A Si atom occupying an Al lattice site neighboring an Al monovacancy (Si_Al–V_Al) in w-aluminum nitride (charge -1, spin 1/2, about C1 symmetry, nucleus: Al with 4 N at 1.87 to 1.90 Å, 1.87 Å from the atom with the most spin, the lower in isotropic coupling's size of 2 such) was studied in r2SCAN on HSE06 geometries, where its ²⁷Al quadrupolar coupling constant equals 3.53 MHz and its atomic spin population (Voronoi partitioning) equals -0.001 electrons.